Calculated properties

[r2SCAN+rVV10] two-layer MnAs2Te4: normal stiffness K_n = 31.3 GPa/nm, interlayer sliding stiffness = 14.7 GPa/nm, interlayer gap d_gap (nucleus to nucleus) = 3.159 angstrom
[r2SCAN+rVV10] two-layer Nb2GeTe4: normal stiffness K_n = 49.1 GPa/nm, interlayer sliding stiffness = 14.9 GPa/nm, interlayer gap d_gap (nucleus to nucleus) = 3.408 angstrom
[r2SCAN+rVV10] bilayer Sb2AsS2 (remark: this method failed a lab check: normal stiffness): normal stiffness K_n = 101.8 GPa/nm
[r2SCAN+rVV10] BL MgCl2 (SG #164) (remark: this method failed a lab check: normal stiffness): normal stiffness K_n = 40.9 GPa/nm
[r2SCAN+rVV10] two-layer PdTe2: normal stiffness K_n = 121.2 GPa/nm, interlayer sliding stiffness = 48.1 GPa/nm, interlayer gap d_gap (nucleus to nucleus) = 2.514 angstrom
[r2SCAN+rVV10] two-layer IrBr3 (remark: this method failed a lab check: normal stiffness): normal stiffness K_n = 48.0 GPa/nm
[r2SCAN+rVV10] bilayer CrAsS4: normal stiffness K_n = 51.0 GPa/nm, interlayer sliding stiffness = 16.9 GPa/nm, interlayer gap d_gap (nucleus to nucleus) = 2.516 angstrom
[r2SCAN+rVV10] bilayer AgCN2H3 (remark: this method failed a lab check: normal stiffness): normal stiffness K_n = 99.9 GPa/nm
[r2SCAN+rVV10] two-layer YCBr (remark: this method failed a lab check: normal stiffness): normal stiffness K_n = 41.5 GPa/nm
[r2SCAN+rVV10] two-layer As2O3 (remark: this method failed a lab check: normal stiffness): normal stiffness K_n = 62.5 GPa/nm
[r2SCAN+rVV10] bilayer SbI3 (remark: this method failed a lab check: normal stiffness): normal stiffness K_n = 33.2 GPa/nm
[r2SCAN+rVV10] bilayer Ta2Te: normal stiffness K_n = 64.7 GPa/nm, interlayer sliding stiffness = 10.3 GPa/nm, interlayer gap d_gap (nucleus to nucleus) = 3.247 angstrom
[r2SCAN+rVV10] two-layer CrAgP2Se6: normal stiffness K_n = 48.0 GPa/nm, interlayer sliding stiffness = 11.1 GPa/nm, interlayer gap d_gap (nucleus to nucleus) = 3.344 angstrom
[r2SCAN+rVV10] two-layer SrHI (remark: this method failed a lab check: normal stiffness): normal stiffness K_n = 23.6 GPa/nm
[r2SCAN+rVV10] two-layer Ta2Se3: normal stiffness K_n = 63.4 GPa/nm, interlayer sliding stiffness = 14.6 GPa/nm, interlayer gap d_gap (nucleus to nucleus) = 2.082 angstrom
[r2SCAN+rVV10] bilayer MoSe2: normal stiffness K_n = 70.4 GPa/nm, interlayer sliding stiffness = 23.6 GPa/nm, interlayer gap d_gap (nucleus to nucleus) = 3.245 angstrom
[r2SCAN+rVV10] bilayer BaSbSe2F (remark: this method failed a lab check: normal stiffness): normal stiffness K_n = 37.9 GPa/nm
[r2SCAN+rVV10] bilayer SiAs (remark: this method failed a lab check: normal stiffness): normal stiffness K_n = 32.8 GPa/nm
[r2SCAN+rVV10] two-layer BaSb2F12 (remark: this method failed a lab check: normal stiffness): normal stiffness K_n = 55.6 GPa/nm
[r2SCAN+rVV10] bilayer LuAgP2Se6: normal stiffness K_n = 42.3 GPa/nm, interlayer sliding stiffness = 16.9 GPa/nm, interlayer gap d_gap (nucleus to nucleus) = 3.186 angstrom
[r2SCAN+rVV10] two-layer AsTeO4(OH) (remark: this method failed a lab check: normal stiffness): normal stiffness K_n = 101.7 GPa/nm
[r2SCAN+rVV10] two-layer TaFeTe3: normal stiffness K_n = 51.4 GPa/nm, interlayer sliding stiffness = 20.9 GPa/nm, interlayer gap d_gap (nucleus to nucleus) = 2.653 angstrom
[r2SCAN+rVV10] two-layer Ta2NiSe6: normal stiffness K_n = 57.3 GPa/nm, interlayer sliding stiffness = 19.8 GPa/nm, interlayer gap d_gap (nucleus to nucleus) = 2.538 angstrom
[r2SCAN+rVV10] bilayer CrGeTe3: normal stiffness K_n = 42.6 GPa/nm, interlayer sliding stiffness = 13.2 GPa/nm, interlayer gap d_gap (nucleus to nucleus) = 3.508 angstrom